{"formula": "Nb5GaSb2", "sg": "I4/mcm", "case": "(100) surface", "xc": "r2SCAN meta-GGA", "surface energy [J/m²]": 1.76}
{"formula": "Ca2CuO3", "sg": "#71", "xc": "Boltzmann equation in r2SCAN+U", "share of the lattice thermal conductivity that is tunnelling between modes at 300 K by the Boltzmann equation in r2SCAN+U [%]": 3.74, "mean width of the phonons, as a share of their frequency, at 300 K by the Boltzmann equation in r2SCAN+U [%]": 2.08}
{"formula": "CaIn2", "sg": "#194", "xc": "optB86b-vdW", "volume [Å³ per atom]": 26.6}
{"formula": "trigonal Se", "measured": "band gap = 1.8 eV (0 K)", "xc": "DD-RSH-CAM with spin-orbit coupling", "theoretical band gap [eV]": 1.63}